Computed values

DFT-r2SCAN gives tin-doped InSb (F-43m) with a dopant concentration of 4.5×10²⁰ atoms/cm³ (3.12% of the antimony replaced) (ordered doping with neutral centers, lattice parameters constrained to undoped r2SCAN+rVV10 values, excluding spin-orbit coupling) (remark: not checked against measurements) a VBM position above EF in the charged, jellium-compensated undoped cell with the same hole count of 0.199 eV.